Simulation summary

| compound | space group | system | theory | remark | principal HFCC A(⁷⁵As), smallest in magnitude [MHz] | ⁷⁵As hyperfine principal component A$_{2}$ (ordered by magnitude) [MHz] | largest-magnitude principal value of the ⁷⁵As hyperfine tensor [MHz] |
|---|---|---|---|---|---|---|---|
| zinc-blende gallium monoarsenide | No. 216 | arsenic-site vacancy, charge +2, spin 1/2, about C3v symmetry, nucleus: As with 4 Ga at 2.41 to 2.48 Å, 2.41 Å from the atom with the most spin, mean of 3 alike | hybrid DFT (HSE06) | this charge is never the stable one; the isotropic part lacks core polarization; in a test radical the isotropic part was over 25% off the all-electron value | -3.57 | -5.26 | 12.1 |
| 4H-SiC | P63mc | As on Si's site next to a vacancy of C, 4H polytype, charge 0, spin 1/2, on the hexagonal site of Si and the quasi-cubic site of C, about Cs symmetry, nucleus: As with 3 C at 1.97 to 2.01 Å, part of the defect, 3.07 Å from the atom with the most spin | hybrid DFT (HSE06) | the isotropic part lacks core polarization; in a test radical the isotropic part was over 25% off the all-electron value | 8.71 | 25.1 | 37.8 |